DFT results

At the r2SCAN+rVV10 level, ordered HfSTe₀.₅Se₀.₅ in Cm (1/1 superlattice) shows a D(E) averaged from about 0.4 eV below to about 0.4 eV above EF of 0.090 states/eV per atom. At the PBE+D3(BJ) level, a 2D sheet of PtS₂ (platinum sulfide) (two monolayers stacked with a 180° twist, sulfur above sulfur) shows an IP of 6.0 eV. According to r2SCAN+D3(BJ), a 2D sheet of BiSbSe₂Te has a formation enthalpy of -0.2 eV per atom. According to PBE, ordered Ba₀.₅Sr₀.₅Cl₂ in Pmmn (2/2 superlattice) (remark: doubtful) has an orientationally averaged effective hole mass (harmonic average) of 1.242 m_0. According to PBE, Fe₂MnCoB₄ (iron manganese cobalt boride) in Pm (2/2 superlattice) has a D(E) averaged from about 0.4 eV below to about 0.4 eV above EF of 0.606 states/eV per atom, a spin polarization P close to the Fermi level of -42.18 % and a largest single-site spin moment (m_max) of 1.821 μ_B. According to PBE+D3, a sheet of Zn2PI (two layers, turned 180°, I over I) (remark: doubtful) has a CBM depth below vacuum of 3.7 eV. At the r2SCAN level, WN (tungsten nitride) in P6₃/mmc shows a calculated band gap of 0.0 eV. At the HSE06@PBE level, a 2D sheet of ordered In₀.₅Ga₀.₅Te (two monolayers stacked with a 180° twist, tellurium above tellurium) (remark: doubtful) shows a CBM depth below vacuum of 3.8 eV. At the RPBE level, ordered HfSi₀.₅Ge₀.₅O₄ in Cmmm (1/1 superlattice) shows a calculated band gap of 1.8 eV. According to MACE-MPA-0 (machine-learned potential), VCrMo₂N₄ (vanadium chromium molybdenum nitride) in P3̄m1 (1/1 superlattice) has a C44 of 174.4 GPa, a Hill-averaged Poisson ratio of 0.302, an isotropic aggregate VP of 8.913 km/s, a vt (polycrystal) of 4.744 km/s and a Debye temperature from elastic wave velocities of 748.7 K. At the PBE level, PdNiSTe in P3m1 shows a cell volume per atom of 18 Å³/atom. According to WC, intermetallic Fe₂Ni₂Co in P4/n (2/2 superlattice) has a magnetization M of 1.6 μB per atom.